DFT results

At the r2SCAN meta-GGA level, Sr2Pd4PtGe3 (P-4m2) shows a unscreened plasma energy of free electrons of 4.73 eV, a least unscreened plasma energy over polarisations of 3.30 eV, a lowest plasmon of 12.89 eV, a plasmonic quality −ε1/ε2 at 633 nm of 0.46, a sunlight absorbed by an opaque piece of 36 % and a daylight through a 10 nm film of 35 %. According to r2SCAN meta-GGA, NiAuZn (No. 8) has a unscreened plasma energy of free electrons of 5.12 eV, a least unscreened plasma energy over polarisations of 3.79 eV, a plasmonic quality −ε1/ε2 at 633 nm of 0.29, a sunlight absorbed by an opaque piece of 36 %, a daylight through a 10 nm film of 25 % and a width of hyperbolic range of 0.00 eV. According to r2SCAN meta-GGA, Y2ScAl2 (P4/mbm) has a unscreened plasma energy of free electrons of 2.17 eV, a least unscreened plasma energy over polarisations of 2.02 eV, a lowest plasmon of 13.02 eV, a plasmonic quality −ε1/ε2 at 633 nm of 0.42, a sunlight absorbed by an opaque piece of 43 % and a daylight through a 10 nm film of 42 %. At the r2SCAN meta-GGA level, ordered ScSe0.25S0.75 (No. 221) shows a unscreened plasma energy of free electrons of 6.34 eV, a lowest plasmon of 2.75 eV, a width of clear window above plasmon of 0.76 eV, a plasmonic quality −ε1/ε2 at 633 nm of 2.2, a sunlight absorbed by an opaque piece of 28 % and a daylight through a 10 nm film of 78 %. At the r2SCAN+rVV10 level, BaSr2As6 (Cmmm) shows a unscreened plasma energy of free electrons of 4.14 eV, a least unscreened plasma energy over polarisations of 2.92 eV, a lowest plasmon of 12.58 eV, a plasmonic quality −ε1/ε2 at 633 nm of 0.15, a sunlight absorbed by an opaque piece of 52 % and a daylight through a 10 nm film of 50 %. At the r2SCAN meta-GGA level, Sc3Zr3TiN8 (No. 166) shows a unscreened plasma energy of free electrons of 3.71 eV, a lowest plasmon of 1.19 eV, a width of clear window above plasmon of 0.08 eV, a sunlight absorbed by an opaque piece of 66 %, a daylight through a 10 nm film of 69 % and a width of hyperbolic range of 0.00 eV. At the r2SCAN meta-GGA level, CaSc2MgAu4 (No. 166) shows a unscreened plasma energy of free electrons of 4.31 eV, a least unscreened plasma energy over polarisations of 4.25 eV, a lowest plasmon of 11.58 eV, a plasmonic quality −ε1/ε2 at 633 nm of 0.47, a sunlight absorbed by an opaque piece of 34 % and a daylight through a 10 nm film of 40 %. At the r2SCAN meta-GGA level, ScHfPdAu (No. 216) shows a unscreened plasma energy of free electrons of 5.64 eV, a lowest plasmon of 12.40 eV, a plasmonic quality −ε1/ε2 at 633 nm of 0.72, a sunlight absorbed by an opaque piece of 39 %, a daylight through a 10 nm film of 56 % and a mean interband ε2 from 800 to 2500 nm of 21.